DFT results

1. LiSr2O2Br (R-3m, No. 166): HSE computed band gap 4.37 eV
2. Ga6PSb5 (P3m1, No. 156): r2SCAN+SOC (remark: doubtful: it includes the strain energy of another functional's geometry) heat of formation -0.22 eV/atom
3. TiNbZn2 (P4/mmm), +1% uniaxial strain along [100]: HSE12 (remark: without LO-TO splitting) top zone-centre optical mode 291 cm⁻¹
4. Cu2Sc2Ba3O5S2 (I4/mmm, No. 139), -2.25% axial strain along [001] at fixed cross-section: r2SCAN+D3(BJ)-ATM lowest zone-centre optic mode frequency (negative when imaginary) 48.65 cm⁻¹, relative permittivity ε_r (electronic contribution, averaged over directions) 5.411, n_∞ (orientational average) 2.326
5. Al2CS (I-42d, No. 122): DFT-LDA heat of formation -0.67 eV/atom
6. In2Ti6O (Fm-3m, No. 225): DFT-LDA Voigt–Reuss–Hill shear modulus 58.08 GPa, VRH Young's modulus 154.4 GPa, C11 184.5 GPa, C12 133.4 GPa, C44 99.59 GPa, Poisson's ratio from the Hill-averaged bulk and shear moduli 0.329
7. BiSb3Se2Te4 (R3m): mBEEF (remark: doubtful: it includes the strain energy of another functional's geometry) heat of formation -0.16 eV/atom
8. CaSr2BaTe4 (P2/m, No. 10): r²SCAN low-frequency dielectric constant 11.9
9. Al2AsSb (I-42d, No. 122): DFT-LDA Debye temperature (elastic) 337.6 K
10. NaAlAsH (P63mc), -2% uniaxial strain along [11-20]: G0W0+BSE refractive index at 589 nm including excitonic effects 2.789
11. Pd8Mo3Nb (C2/m, No. 12): HSE computed band gap 0.00 eV
12. Rh6WV (P4/mmm, No. 123): r2SCAN+SOC N(E) within ~0.2 eV of E_F 0.629 states/eV per atom
13. BaSrTe2 (R-3m): r²SCAN mean atomic volume 40.8 Å³/atom
14. gamma-H4NBr, +0.75% [100] uniaxial strain: PBEsol+D3 (remark: without LO-TO splitting) top zone-centre optical mode 3089 cm⁻¹ [measured: unstrained H4NBr (phase II, disordered cubic (CsCl type), P-43m): highest zone-centre phonon = 3135 cm⁻¹ (single crystal, 300 K, F2 N-H stretch (nu3), highest Raman-active fundamental, Raman scattering)]
15. Al2Ta3Zr (Fmm2, No. 42): HISS N(E) within ~0.2 eV of E_F 0.368 states/eV per atom
16. IrZnIn2 (P63/mmc): DFT-LDA (remark: doubtful: it includes the strain energy of another functional's geometry) heat of formation -0.16 eV/atom